Simulation summary

| Compound | Space group | Case | Method | Remark | Result |
|---|---|---|---|---|---|
| cluster of 5 Nb atoms on a single layer of 1T-HfS2 | - | lowest form found, unreacted with the surface | r2SCAN+rVV10 | this method missed its lab check; rests on an intact structure that is metastable against reacting with the surface | energy cost of splitting off one atom as an isolated adatom 0.51 eV |
| bare GaN(10-10) | - | ordered monolayer of the thiol C12H23F3S (R-SH → RS* + H*, R = 12,12,12-trifluorododecyl, H* on a surface anion), 3.04 molecules per nm², 1 per cell | rev-vdW-DF2 | - | N_gauche in the tails 0 per cell; number of adsorbate–surface bonds averaged over the molecules 1 per molecule; S(molecule)–Ga(surface) bond length 2.25 Å |
| aqueous-phase process [Y(H2O)8]³⁺ + C10H12N2O8⁴⁻ → [Y(C10H12N2O8)(H2O)2]⁻ + 6 H2O | - | ligand, in any protonation state: ethylenediaminetetraacetate | r2SCAN-D4/SMD//B3LYP-D4 with no outer waters | the same calculation in ωB97M-V/SMD missed its lab check; the method's mean absolute error on like measurements is 10.1 log units | log₁₀ K_bind (25 °C) 47.7 |
| (111) face of silicon with one hydrogen atom bonded to each outermost atom | - | recoil ejection of SiH from the surface, kick 50° from the outward normal at a random open azimuth to the group SiH as a whole, which has 3 Si-Si bonds to the surface and whose Si lies 1.50 Å below the highest atom, 1.15 nm² cell at 0 K, one trajectory after a recoil of 10.3 eV | r2SCAN molecular dynamics | - | net restoring force F acting on the recoiling SiH at 9.97 fs 1.57 eV/Å; net restoring force F acting on the recoiling SiH at 21.55 fs 2.75 eV/Å; net restoring force F acting on the recoiling SiH at 34.84 fs 1.72 eV/Å; net restoring force F acting on the recoiling SiH at 53.13 fs 0.38 eV/Å; net restoring force F acting on the recoiling SiH at 72.89 fs -0.57 eV/Å; net restoring force F acting on the recoiling SiH at 92.88 fs 0.55 eV/Å |
| zinc-blende InP | F-43m | B on In's site next to interstitial H, charge 0, spin 1/2, about C3v symmetry, nucleus: In with 4 P at 2.54 to 2.55 Å, 2.54 Å from the atom with the most spin, mean of 3 alike | HSE06 | this charge is never the stable one; the isotropic part lacks core polarization | A(¹¹⁵In) principal value (smallest in magnitude) -76.4 MHz; A(¹¹⁵In) principal value (second largest in magnitude) -79.4 MHz; principal ¹¹⁵In hyperfine coupling constant of largest magnitude -83.7 MHz |
| bismuth-doped In2O3 (Ia-3) with [Bi_In] = 1.9×10²¹ cm⁻³ (6.25% of that sublattice) | - | periodic array of neutral dopants, site beside 6 O, at the undoped r2SCAN lattice, site symmetry -3, no spin-orbit coupling | HSE06 on r2SCAN geometries | not checked against measurements; another form is close in energy, and other methods may prefer it | theoretical bandgap from the top of the filled bands to the bottom of the empty bands in the doped cell, on the sampled k-mesh 2.118 eV |
| diamond(111) slab whose top C atoms each bear a single H | - | C atom (in C3H9Si; bonded to 3 H and Si; one of 3 alike) of the adsorbed product of the step C-H* + SiMe3(NMe2) → C-SiMe3* + HNMe2, coverage 1.14 per nm² | HSE06 ΔSCF on r2SCAN+rVV10 geometries | not checked against measurements; the product may have lower forms | ΔE_B(C 1s) relative to C bound to one Si and 3 H in gaseous (CH3)3SiN(CH3)2 -1.34 eV |
| acid dissociation [Fe(C2H5O7P2)(H2O)4]⁻ ⇌ [Fe(C2H4O7P2)(H2O)4]²⁻ + H⁺ in aqueous solution | - | ligand, in any protonation state: 1-hydroxyethane-1,1-diphosphonate | ωB97M-V/C-PCM//B3LYP-D4 with no outer waters and a literature proton hydration energy | the same calculation in ωB97M-V/SMD missed its lab check | −log₁₀ K_a (T = 25 °C) 13.5 |